Calculated properties

crystal & space group & system & theory & remark & E_surf [J/m2] \\
\hline
SnO & P2₁2₁2₁, #19 & (010) facet, 10.9 Å film & MACE-MPA-0 (machine-learned potential) & - & 0.46 \\
B2 VRu & - & (110) facet, 16.8 Å film & SOGGA & doubtful: it includes the strain energy of another functional's geometry & 2.79 \\
AuAg₃ & Cmcm, #63 & (010) facet, 9.9 Å film & PBEsol & - & 1.01 \\
Y₅ZrN₆ & C2/m, #12 & (010) facet, 10.2 Å film & r²SCAN+SOC & doubtful: it includes the strain energy of another functional's geometry & 2.16 \\
Hf₂C & R-3m, #166 & (11-20) facet, 8.1 Å film & MACE-MPA-0 (machine-learned potential) & - & 2.34 \\
MgIrZn & I4mm, #107 & (110) facet, 4.4 Å film & PET-OMAD-S (machine-learned potential) & - & 1.42 \\
RbSrCl₂Br & P4/mbm, #127 & (101) facet, 9.4 Å film & rev-vdW-DF2 & doubtful: it includes the strain energy of another functional's geometry & 0.32 \\
Ru2CoNiAl4 & I4/mmm & (100) surface, 4.2 Å film & SevenNet-l3i5 (machine-learned potential) & - & 1.96 \\